Calculated properties

Task: estimate the DFT-r2SCAN result for the 96 O atoms in glassy InGaZnO4 (defect-free, melt-quenched sample 8) (remark: not checked against measurements; a learned potential made the glass).
Answer: average initial-state chemical shift in O 1s binding energy for the 10 atoms coordinated to 2 Ga and 1 Zn, with respect to the mean over all oxygen atoms 0.11 eV, average initial-state chemical shift in O 1s binding energy for the 4 atoms coordinated to 1 Ga and 2 Zn, with respect to the mean over all oxygen atoms -0.51 eV, average initial-state chemical shift in O 1s binding energy for the 3 atoms coordinated to 1 Ga and 3 Zn, with respect to the mean over all oxygen atoms 0.42 eV, average initial-state chemical shift in O 1s binding energy for the 12 atoms coordinated to 2 In and 1 Ga, with respect to the mean over all oxygen atoms -0.27 eV, average initial-state chemical shift in O 1s binding energy for the 4 atoms coordinated to 2 In and 2 Ga, with respect to the mean over all oxygen atoms 0.21 eV and mean initial-state O 1s BE shift from the all-site mean for the 3 sites with 2 In, 1 Ga and 1 Zn nearest neighbours 0.33 eV